First-principles data

When the reaction C6H6O3P* + H* → C6H6 + HO3P* at a full inhibitor layer of phenylphosphonic acid (bound by PhPO3H2 + OH* → PC6H6O3* + H2O; 3.6 per nm²) on amorphous Al2O3 with 7.2 OH per nm² (1.11 nm² cell) is calculated with transition-state theory on rev-vdW-DF2//r2SCAN+rVV10 (remark: r2SCAN+rVV10 missed its lab check on layers' densities and losses; a higher saddle may lie on the way; one patch of a glass that a learned potential made; the slab has a lower form), the Arrhenius Ea,fwd at 250 °C is 2.48 eV, the log10 of the first-order rate constant of the forward reaction in s⁻¹ at 250 °C is -10.7 and the decadic logarithm of the reverse reaction rate constant, k in s⁻¹, at 250 °C is -14.9.
We ran LAK on r2SCAN geometries on an O atom (bonded to 4 In; 2.38 Å from the defect) at an O vacancy holding one H (charge +1; as H on metal; the missing O was bonded to 4 In; nearest metals In at 2.1 Å, In at 2.2 Å, In at 2.2 Å, In at 2.4 Å and Zn at 3.5 Å) in amorphous ternary oxide containing indium and zinc in a mole ratio of 1 to 1 (remark: such values missed their lab check; a learned potential made the glass; the sign means little, as η is near 1) and found that its C_Q(¹⁷O) is -1.92 MHz.
We ran r²SCAN on a nearest-neighbor H_i–V_O pair in bixbyite In2O3 (No. 206) (net spin 1 μB at charge +2 and 0 μB at charge +1, in a metastable form at charge +2) (remark: one charge is never the lowest (negative U); the pair isn't bound at some charges; one vibration describes it poorly; from an extrapolated curve; such values missed their lab check) and found that its dimensionless Huang–Rhys coupling constant S for the defect relaxing in charge state +2 from its charge +1 geometry is 33 and its dimensionless Huang–Rhys coupling constant S for the defect relaxing in charge state +1 from its charge +2 geometry is 26.
We ran r²SCAN on an In atom (bonded to 6 O; 2.73 Å from the defect) at interstitial H (charge +1; as a hydroxyl; nearest metals In at 2.6 Å, Zn at 2.7 Å, In at 2.7 Å, In at 2.7 Å and In at 2.8 Å) in a-InGaZnO (In:Ga:Zn = 2:1:2) (remark: not checked against measurements; a learned potential made the glass; without the cell's charged background, about 0.2 eV higher per unit of positive charge; with the core hole its sign may differ) and found that its In 1s XPS binding energy shift (initial-state approximation) referenced to the mean of all In sites in the defect-free film is -0.13 eV and its initial-state contribution to the In 1s binding energy shift, referenced to the same atom with no defect present is 0.32 eV.
When the reaction [C6H6N]* + Ru(tmm)(CO)3 → [C6H6N]Ru(tmm)(CO)2* + CO (Ru(tmm)(CO)3 = tricarbonyl(trimethylenemethane)ruthenium) at a full inhibitor layer of aniline (bound by aniline + OH* → C6H6N* + H2O; 4.2 per nm²), less one molecule per cell, on OH-terminated amorphous HfO2 (6.7 OH nm⁻²) (1.19 nm² cell) is calculated with r2SCAN+rVV10 (remark: not checked against measurements; from a constrained structure, not a true saddle; one patch of a glass that a learned potential made), the transition-state energy referenced to the reactants at infinite separation is 1.95 eV and the Ea from the adsorbed state is 2.52 eV.
We ran HSE on a nearest-neighbor C_N–C_N pair in sinoite (Si2N2O) (charge +1, spin 1/2, about C1 symmetry) (remark: this charge is never the stable one) and found that its net spin magnetization summed over all C sites is 0.81 electrons, its net spin magnetization summed over all N sites is 0.06 electrons, its net spin magnetization summed over all O sites is 0.08 electrons and its net spin magnetization summed over all Si sites is 0.04 electrons.
When the reaction GeOCl(g) → GeO(g) + Cl(g) is calculated with r2SCAN-D4//ωB97X-D3(BJ) (remark: not checked against measurements), the D_0 is 1.70 eV.
We ran rev-vdW-DF2 on MoO2(NH2)* → MoO(NH)(OH)* on the Mo/N-terminated β-Mo2N(001) surface (remark: this method puts whole depositions too far uphill) and found that its energy of reaction with all species adsorbed separately is 0.70 eV.
When the reaction N(surface) + 3/2 F2(g) → 3 F(surface) + 1/2 N2(g) on initially bare TiN(100), after replacing 1.4 N per nm² by 3 F each (0.71 nm² cell) is calculated with rev-vdW-DF2//r2SCAN+rVV10 (remark: not checked against measurements), the ΔEr averaged over coverage from 0 to this value is -10.35 eV.
When the C_i defect in diamond cubic Si (charge +1, 1 unpaired electron, no free-carrier scattering, 1e20 defects/cm³) is calculated with PBEsol (partly with r2SCAN force constants) + T-matrix and Boltzmann transport (remark: the same calculation in r2SCAN missed its lab check on dopants that give free carriers; leaves out scattering by the defect's spin or reorientation; from a small supercell, whose images affect the defect strongly), the phonon thermal conductivity at 200 K is 83.8 W/m·K, the phonon thermal conductivity at 400 K is 46.6 W/m·K and the phonon thermal conductivity at 600 K is 33.0 W/m·K.
When ZrO2 (polar orthorhombic Pca2₁) doped with Ba on 3.12% of the cation sublattice and charge-balanced by vacancies on 1.56% of O sites (clamped to the polar phase's (111) plane at +2% biaxial strain, in its own lowest orientation, one quasi-random Zr31BaO63 cell) is calculated with HSE06 on r2SCAN+rVV10 geometries (remark: not checked against measurements), the energy relative to the polar orthorhombic Pca2_1 film is 0.0 meV per formula unit.
When the reaction [Fe(H2O)6]³⁺ + C4H4O6²⁻ ⇌ [Fe(C4H4O6)(H2O)4]⁺ + 2 H2O in aqueous solution (ligand, in any protonation state: L-tartrate) is calculated with r2SCAN-D4/SMD//B3LYP-D4 with no outer waters (remark: the same calculation in ωB97M-V/SMD missed its lab check; the method's mean absolute error on like measurements is 8.8 log units), the log10 of the complex formation constant at 25 °C is 26.2.
When a 3-atom Rh cluster on bare ZrN(100) (lowest form found, unreacted with the surface) is calculated with r2SCAN+rVV10 (remark: this method missed its lab check), the average adatom–adatom binding energy per atom of the cluster, isolated-adatom reference (positive = attractive) is 0.36 eV, the ΔE per atom relative to bulk metal is 0.87 eV and the Eb = (E_slab + n E_atom − E_cluster/slab)/n is 4.92 eV.
When the Ti_i defect in zinc-blende GaP (No. 216) is calculated with HSE (remark: a lower state may be missing; this method missed its lab check), the lowest thermodynamically stable charge state is 0.00 e.
We ran optB88-vdW//rev-vdW-DF2 on an adlayer of CH3O on Si-terminated C49-TiSi2(021) (axes a < c < b) (1.36 nm² cell) (remark: not checked against measurements) and found that its ΔEf per adsorbate at θ = 0.7 nm⁻² (ref. CH4(g), H2O(g), H2(g)) is -0.47 eV, its ΔEf per adsorbate at θ = 3.7 nm⁻² (ref. CH4(g), H2O(g), H2(g)) is -0.31 eV, its ΔEf per adsorbate at θ = 5.2 nm⁻² (ref. CH4(g), H2O(g), H2(g)) is -0.22 eV and its ΔEf per adsorbate at θ = 7.4 nm⁻² (ref. CH4(g), H2O(g), H2(g)) is -0.12 eV.
When an O atom (neighbours Ga at 1.91 Å (which has 4 O), Ga at 1.95 Å (4 O), In at 2.23 Å (5 O), In at 2.30 Å (4 O); 2.88 Å from the defect) at an O vacancy (charge +1; the missing O was bonded to 3 In and 1 Ga; nearest metals In at 2.4 Å, In at 2.4 Å, In at 2.6 Å, Ga at 2.9 Å and Zn at 3.1 Å) in a-InGaZnO (In:Ga:Zn = 1:2:1) is calculated with HSE06 on r2SCAN geometries (remark: not checked against measurements; a learned potential made the glass; it may ionize in a larger cell; this form is never the stable one in HSE06), the oxygen-17 isotropic hyperfine coupling (HFC) is -147 MHz, the principal value of A(¹⁷O) with the smallest magnitude is -133 MHz, the intermediate-magnitude principal value of the ¹⁷O hyperfine tensor is -135 MHz and the ¹⁷O hyperfine coupling Azz (largest-magnitude principal value) is -175 MHz.
When the dissociation step *CH3NH → *CH3 + *NH on the (110) facet of CoSi2 terminated by both Co and Si is calculated with rev-vdW-DF2 (remark: this method missed its lab check), the ETS − EIS, with the adsorbed reactant as initial state is 2.14 eV.
When an O vacancy with added F near the interface of amorphous Al2O3 on bixbyite In2O3(001) (0.1 Å into the amorphous Al2O3 from interface 1) is calculated with HSE (remark: one site in one model; a nearby site is lower; a lower state of another sort isn't counted; a lower structure may be missing; not checked against measurements), the binding energy (positive if bound) relative to interstitial F 5.2 Å into the amorphous Al2O3 (Fermi level at the VBM of bixbyite In2O3) is 0.40 eV, the binding energy (positive if bound) relative to interstitial F 5.2 Å into the amorphous Al2O3 (Fermi level at mid-gap of bixbyite In2O3) is 1.75 eV and the binding energy (positive if bound) relative to interstitial F 5.2 Å into the amorphous Al2O3 (Fermi level at the CBM of bixbyite In2O3) is 1.75 eV.
We ran CCSD(T)//PBE0-D3(BJ) on the gas-phase reaction [ZnMe(OMe)]2 → 2 ZnMe(OMe) (remark: not checked against measurements) and found that its Δ_dissH(298 K) is 170.2 kJ mol⁻¹.
We ran r2SCAN+rVV10 on single Al atom on freestanding 1H-MoS2 monolayer with an S divacancy formed by removing the top and bottom S atoms of one column (at the transition state for passing through) and found that its perpendicular distance from the mid-plane of the sheet is 1.27 Å, its q_Bader(Al) is 1.33 e, its Hirshfeld-partitioned spin magnetization on Al is 0.01 Bohr magnetons, its M_tot is 1 Bohr magnetons, its minimum Al–S separation is 2.37 Å and its minimum Al–Mo separation is 2.47 Å.
We ran r2SCAN-D4/SMD//B3LYP-D4 on aqueous-phase scission of the silicon–germanium bond in SiH(GeH3)(SiH3)-GeH3 (a molecular model for SiGe) by the HF2⁻ ion (3 further explicit waters, etchant at 1 mol/L, associative path) (remark: this method missed its lab check) and found that its free energy of the pre-reaction complex with respect to the isolated reactants at 25 °C is 31.3 kJ mol⁻¹, its activation free energy from the separated reactants to the first transition state (Si–F bond formation) at 25 °C is 60.4 kJ mol⁻¹, its free energy of intermediate 1 (adduct) at 25 °C with respect to the separated reactants is 55.9 kJ mol⁻¹, its G_rel of intermediate 2 after bond scission and attachment of a new group to the center (25 °C, reference: separated reactants) is 87.6 kJ mol⁻¹, its relative free energy of TS3 (2 H transfers, 25 °C, isolated reactants = 0) is 92.5 kJ mol⁻¹ and its relative free energy of the product complex (PC) at 25 °C, with the sum of the isolated reactants set to zero is -20.3 kJ mol⁻¹.
We ran ωB97X-D3(BJ) on gaseous CdO⁺ (doublet, cation of: cadmium monoxide) and found that its cadmium–oxygen distance is 1.987 Å.
We ran GGA-PBEsol on Sc-doped wurtzite GaN with Sc on 16.7% of cation sites (stress-free, one quasi-random Ga40Sc8N48 cell, single domain) (remark: not checked against measurements) and found that its piezoelectric stress constant e33 is 1.16 C m⁻², its piezoelectric stress constant e31 is -0.48 C m⁻², its piezoelectric stress constant e15 is -0.28 C m⁻² and its effective piezoelectric stress coefficient e31,f of a clamped film is -0.92 C m⁻².
When a free-standing (011) slab of polar orthorhombic (Pca21) ZrO2 with 12 cation layers (polar axis c, bare, faces named by its polarization as cut) is calculated with r2SCAN+rVV10 (remark: not checked against measurements; the film left that phase as it relaxed, and what it became depends on the search; the k-mesh can miss a band edge), the ionisation potential at the positive polar surface is 6.17 eV, the ionization energy (IE) at the face with negative polarization charge is 6.17 eV, the electron affinity (positive polarization face) is 2.04 eV, the depth of the conduction band minimum below the vacuum level of the negative polar face is 2.05 eV and the theoretical E_gap (counting any surface states) is 4.13 eV.